Simulation summary

Task: estimate the r2SCAN+rVV10 result for Tl4HoEr3S8 (space group R-3m, no. 166).
Answer: hole effective mass in the ab plane 0.63 m₀ and m_h* (∥ c) 0.19 m₀